Simulation summary

Crystal  Symmetry  System  Method  Remark  Result
AgLiWO₄  I-4  on the lattice of NaLiWO4  PBE0  -  calculated smallest direct gap 5.767 eV
Mg₂RhCuO₆  R3  -  SCAN  doubtful: it includes the strain energy of another functional's geometry  energy of formation -1.62 eV/atom
V₇Ge  Pm-3  -  hybrid DFT (HSE06)  -  volume 13.1 Å³/atom
Ni₃CuAl₄  Pmmm  -  DFT (r2SCAN)  -  density 6.022 g/cm³; mean distance to the nearest neighbour 2.475 Å; lattice constant a 2.884 Å; lattice constant b 4.073 Å; lattice constant c 8.160 Å; mean distance from the Ni site to its 14 nearest neighbours 2.658 Å
TaTi5C4  P3m1  -  DFT (r2SCAN)  -  volume 12.4 Å³/atom
MoNi₃  R-3m  -  MACE-MPA-0 (machine-learned potential)  -  bulk modulus 204 GPa
TiIr₂Ga  I4/mmm  -1% uniaxial strain along [001]  DFT (LDA)  -  density of states within about 0.2 eV of the Fermi level 0.254 states/eV per atom; mean Fermi velocity 7.086 10⁵ m/s
LiLu₂FeO₆  R-3  spins up-up-down  hybrid DFT (HSE06)  -  net moment 0.10 μB/atom
NbTiMoTe₆  P3m1  -  DFT (LDA)  -  density of states within about 0.2 eV of the Fermi level 0.536 states/eV per atom
Mg4Zn3O7  R3m  -  MACE-MPA-0+D3(BJ) (machine-learned potential)  -  elastic Debye temperature 662.0 K
KSb  P21/c  -  DFT (r2SCAN)  -  hole mass (harmonic mean over directions) 1.480 m_e
TaAu₆Ag  C2/m  -  SevenNet-l3i5 (machine-learned potential)  -  shear modulus (Hill average) 16.48 GPa; Young's modulus (Hill average) 47.72 GPa; Poisson's ratio (Hill average) 0.448; longitudinal speed of sound in a polycrystal 3.186 km/s; transverse speed of sound in a polycrystal 0.982 km/s; elastic Debye temperature 127.4 K
UCoAl₄  P-62m  +1% uniaxial strain along [0001]  DFT (r2SCAN)  doubtful  net moment 0.37 μB/atom
ScAg₅  C2/m  -  SG4  doubtful: it includes the strain energy of another functional's geometry  energy of formation -0.11 eV/atom
Mo2IrO6  P-3m1  -  DFT (r2SCAN)  not the ground state  lattice constant a 3.515 Å; lattice constant c 8.354 Å; density 8.918 g/cm³; mean distance to the nearest neighbour 2.100 Å; shortest distance from Mo to its first shell of neighbours 2.113 Å; longest distance from Mo to its first shell of neighbours 2.148 Å
In4Al2P5As  P3m1  -0.8% biaxial strain in the (0001) plane  hybrid DFT (HSE06)  -  strain normal to the (0001) plane 0.446 %
9R-barium germanate  R-3m  -  DFT (LDA)  -  energy of formation -2.61 eV/atom
Zr₅Mn₄Ru  P4/mmm  on the lattice of Nb5Mn4Ru  DFT-PBEsol  doubtful  density of states within about 0.2 eV of the Fermi level 0.941 states/eV per atom; spin polarisation near the Fermi level -25.69 %
Pt₃Cu₇  Cm  -  EAM (force field)  -  lowest optical phonon at the zone centre (negative if imaginary) 66.56 cm⁻¹
CaPr₂Sc₂O₇  I4/mmm  on the lattice of SrPr2Sc2O7  DFT-PBEsol  -  mean distance to the nearest neighbour 2.140 Å; mean distance from the Ca site to its 12 nearest neighbours 2.949 Å
B5Al2As3Sb4  R3m  -  PET-OMAD-S (machine-learned potential)  -  bulk modulus 83 GPa
MgZn₄STe₄  I-4m2  +1.5% uniaxial strain along [110]  DFT-PBEsol  -  mean electron mass 0.11 m_e
V₂Co₃Pd  C2  -  DFT-PBEsol  -  net moment 0.26 μB/atom
Li2SiF6  P321  on the lattice of Li2GeF6  DFT-PBEsol  without LO-TO splitting  top optical phonon 768 cm-1